formula  functional  remark  result
gas-phase reaction MoO2I2 + NH3 → MoO2I(NH2) + HI  r²SCAN-D4//PBE0-D3(BJ)  not checked against measurements  298 K reaction enthalpy 48.7 kJ/mol
the gas-phase reaction IrCl3 + NH3 → IrCl2(NH2) + HCl  ωB97M-V//PBE0-D3(BJ) in PySCF  not checked against measurements; unsure, as CCSD(T) disagrees  298 K reaction enthalpy -6.8 kJ/mol
gas-phase proton-transfer reaction SiH2Cl2 + CH3OH → SiHCl2OCH3 + H2  PBE0-D3(BJ)//ωB97X-D3(BJ)  -  ΔHr(T = 298 K) -101.6 kJ/mol
the gas-phase reaction Zr(NMe2)3(O2CH) → ZrH(NMe2)3 + CO2  r²SCAN-D4//PBE0-D3(BJ)  not checked against measurements  298 K reaction enthalpy 179.5 kJ/mol